DFT results

Si on Cu's site in amorphous Cu50Ta50, mean over sites by r2SCAN (remark: this method missed its lab check; a learned potential made the glass; only 2 sites gave a value; sites were chosen for an easy hop of the host's atom) → activation energy of the vacancy hop relative to Cu's own (barrier difference less binding) -0.09 eV